trigonal La₃Bi₂Se (space group P3̄m1) by r2SCAN+rVV10 → mean Bader basin volume V_Bader of La 24.7 Å³, mean Bader basin volume V_Bader of Bi 45.7 Å³, mean Bader basin volume V_Bader of Se 35.4 Å³